DFT results

Within ωB97M-V//r²SCAN+rVV10, atomic N adsorbed on fluorinated wurtzite ZnO(0001), with 5.6 bridging F per nm² (coverage 0.92 per nm²) (remark: not checked against measurements; the slab has an unscreened polarization field; a bond of the surface opens) is found to have an adsorption energy (negative if bound) of -1.57 eV and an adsorption energy (against half a free N2 molecule) of 3.44 eV.

Within ωB97M-V//r²SCAN+rVV10, NH2 adsorbate on a bare α-Al2O3(1-102) slab (coverage 0.82 per nm², intact) (remark: not checked against measurements) is found to have an adsorption energy (negative if bound) of -1.46 eV.

Within RPBE-D3//r²SCAN+rVV10, Co(CO)3(NO) adsorbed on bare monoclinic HfO2(-111) (coverage 0.76 per nm², intact) (remark: not checked against measurements) is found to have an adsorption energy (negative if bound) of -0.58 eV.

N2 adsorbed on Rh(111) with an Cl precoverage of 6.0 nm⁻² (1.01 nm² cell) was studied in optB88-vdW//rev-vdW-DF2 (remark: the same calculation in rev-vdW-DF2 missed its lab check on clean surfaces), where its adsorption energy (negative if bound) equals -0.64 eV and its change in adsorption energy from the clean surface (positive if weaker) equals -0.01 eV.

Within ωB97M-V//r²SCAN+rVV10, NH2 adsorbed on hydroxylated monoclinic ZrO2(-111), with 2.3 terminal OH, 2.3 bridging OH and 2.3 H2O per nm² (coverage 0.75 per nm², intact) (remark: not checked against measurements) is found to have an adsorption energy (negative if bound) of -1.00 eV.

Within RPBE, O2 on clean Ni(100) (coverage 1.04 per nm², intact) (remark: the same calculation in r2SCAN+rVV10 missed its lab check; at best metastable, as a reacted form is lower in r2SCAN+rVV10) is found to have an adsorption energy (negative if bound) of -0.41 eV.

aniline adsorbed on 4H-SiC(000-1), with one H on each top C atom (coverage 1.02 per nm², intact) was studied in rev-vdW-DF2//r²SCAN+rVV10 (remark: not checked against measurements), where its adsorption energy (negative if bound) equals -0.47 eV.

atomic I adsorbed on Si-terminated C54-TiSi2(111) precovered with 3.9 (Cp) per nm² (1.82 nm² cell) was studied in optB88-vdW//rev-vdW-DF2 (remark: the same calculation in rev-vdW-DF2 missed its lab check on clean surfaces; the surface itself rearranges; the layer has a lower arrangement that the search missed), where its adsorption energy (negative if bound) equals -2.12 eV.

TaCl5 on Si(111) whose top Si atoms each carry one Cl (coverage 0.87 per nm², intact) was studied in HSE06-D3//r²SCAN+rVV10 (remark: not checked against measurements), where its adsorption energy (negative if bound) equals -0.47 eV.

adsorbed HCl on tetragonal WSi2(112) (Si termination, 8.0 Cl/nm² preadsorbed) (1.24 nm² cell) was studied in RPBE//rev-vdW-DF2 (remark: the same calculation in rev-vdW-DF2 missed its lab check on clean surfaces; the surface itself rearranges; the layer rearranges into a lower form than its reference; the layer has a lower arrangement that the search missed; may include a further rebuilding of the surface), where its adsorption energy (negative if bound) equals 0.10 eV and its change in adsorption energy from the clean surface (positive if weaker) equals 0.08 eV.

Si2H6 adsorbed on Ni/Si-terminated NiSi(111) precovered with 6.9 Cl per nm² (1.16 nm² cell) was studied in optB88-vdW//rev-vdW-DF2 (remark: the same calculation in rev-vdW-DF2 missed its lab check on clean surfaces), where its adsorption energy (negative if bound) equals -0.49 eV.

H2O on the hfac-covered Ru(0001) surface (1.3 hfac nm⁻²) (1.59 nm² cell, hfac: hexafluoroacetylacetonate) was studied in r²SCAN+rVV10//rev-vdW-DF2 (remark: the same calculation in rev-vdW-DF2 missed its lab check on clean surfaces), where its adsorption energy (negative if bound) equals -1.34 eV.

Within RPBE//rev-vdW-DF2, Ti(CH3)2Cp2 adsorbed on Si/Ti-terminated Ti5Si3(0001) (remark: the same calculation in rev-vdW-DF2 missed its lab check; the program warned about an electronic state) is found to have an adsorption energy (negative if bound) of -0.14 eV and a formation energy (against Ti(s), CH4(g) and H2(g)) of 13.18 eV.

Si(OEt)4 adsorbed on α-cristobalite SiO2(101) with 4.9 F per nm² (coverage 0.61 per nm², intact) was studied in ωB97M-V//r²SCAN+rVV10 (remark: not checked against measurements), where its adsorption energy (negative if bound) equals -0.77 eV.

Within optB88-vdW//rev-vdW-DF2, Al(CH3)3 adsorbed on Mo(110) with an Cl precoverage of 5.3 nm⁻² (1.12 nm² cell) (remark: the same calculation in rev-vdW-DF2 missed its lab check on clean surfaces; an adsorbed state may be short-lived) is found to have an adsorption energy (negative if bound) of -1.10 eV and a change in adsorption energy from the clean surface (positive if weaker) of 0.67 eV.

Within RPBE//rev-vdW-DF2, a TaI5 adsorbate on Al-terminated Al3Ta(110) bearing 17.2 H atoms nm⁻² (1.4 nm² cell) (remark: the same calculation in rev-vdW-DF2 missed its lab check on clean surfaces; the surface itself rearranges; it may split as it lands; the search may have missed a lower arrangement of the layer; may include a further rebuilding of the surface) is found to have an adsorption energy (negative if bound) of -0.31 eV.

C2H6 adsorbate on a bare hexagonal La2O3(0001) slab (coverage 0.83 per nm², intact) was studied in ωB97M-V//r²SCAN+rVV10, where its adsorption energy (negative if bound) equals -0.30 eV.

Hdmap adsorbed on Al-terminated NiAl(100) (Hdmap: 1-dimethylamino-2-propanol) was studied in rev-vdW-DF2 (remark: this method missed its lab check), where its adsorption energy (negative if bound) equals -1.62 eV and its formation energy (against CH4(g), H2O(g), NH3(g) and H2(g)) equals 2.89 eV.

Within RPBE//rev-vdW-DF2, CH3 adsorbed on Al-terminated γ-TiAl(110) precovered with 4.4 Al(CH3) per nm² (1.37 nm² cell) (remark: the same calculation in rev-vdW-DF2 missed its lab check on clean surfaces) is found to have an adsorption energy (negative if bound) of -1.47 eV and a change in adsorption energy from the clean surface (positive if weaker) of 0.10 eV.

EtOH adsorbed on fluorinated MgO(111), with 13.1 bridging F per nm² (coverage 1.09 per nm², intact) was studied in rev-vdW-DF2//r²SCAN+rVV10 (remark: not checked against measurements), where its adsorption energy (negative if bound) equals -0.20 eV.

Within rev-vdW-DF2//r²SCAN+rVV10, Ta(NMe2)5 adsorbed on hydroxylated bixbyite In2O3(111), with 3.4 bridging OH per nm² (coverage 0.56 per nm², intact) (remark: not checked against measurements; the gap nearly closes, so it's sensitive to the cell and method; a bond of the surface opens) is found to have an adsorption energy (negative if bound) of -1.14 eV.

Within r²SCAN+rVV10, CF2 adsorbed on bare tetragonal SrTiO3(001), TiO2-ended (coverage 0.83 per nm², intact) (remark: not checked against measurements; the real surface's reconstruction is left out; at best metastable, as a reacted form is lower in r2SCAN+rVV10) is found to have an adsorption energy (negative if bound) of -2.25 eV.

Within optB88-vdW//rev-vdW-DF2, SiH2I2 adsorbed at 0.7 iPr-DAD nm⁻² precoverage on the Si-terminated CoSi2(111) surface (1.49 nm² cell, iPr-dad: 1,4-diisopropyl-1,4-diazabutadiene) (remark: the same calculation in rev-vdW-DF2 missed its lab check on clean surfaces) is found to have an adsorption energy (negative if bound) of -0.81 eV.

AlCl3 on Al-terminated RuAl(100) with 14.9 preadsorbed Al atoms per nm² (1.07 nm² cell) was studied in optB88-vdW//rev-vdW-DF2 (remark: the same calculation in rev-vdW-DF2 missed its lab check on clean surfaces; the layer is metastable), where its adsorption energy (negative if bound) equals -1.59 eV and its change in adsorption energy from the clean surface (positive if weaker) equals 0.98 eV.